Calculated properties

Crystal; Space group; System; Method; Result
beta-tin; -; (101) surface plane, top layer Sn, then Sn; r2SCAN; surface relaxation Δz of the outer Sn atoms (relative to the slab center, outward positive) -0.26 Å
gadolinium tungsten oxide Gd2W4O15; P-1; (001) surface plane, top layer 2 O, then 2 W; r2SCAN; surface relaxation Δz of the outer O atoms (relative to the slab center, outward positive) 0.06 Å
bismuth manganese selenide Bi6MnSe10; R-3m; (0001) surface plane, top layer Se, then Bi, Se, Bi, Se, Se, Bi and Se; r2SCAN+rVV10; surface relaxation Δz of the outer Se atoms (relative to the slab center, outward positive) 0.00 Å
hexagonal Gd2O3; P-3m1; (0001) surface, ending in O over Gd; r2SCAN; surface relaxation Δz of the outer O atoms (relative to the slab center, outward positive) 0.02 Å